GeSiO4 [F-43m] by HSE06@PBE → calculated band gap 6.2 eV
HfZrCl8 [P2], (001) in-plane biaxial strain of +1.5%, no out-of-plane cell relaxation by PBE+D3(BJ) → mean nearest-neighbour distance 2.389 angstrom, shortest Zr nearest-neighbour distance 2.324 angstrom, longest Zr–neighbour distance in the first coordination sphere 2.683 angstrom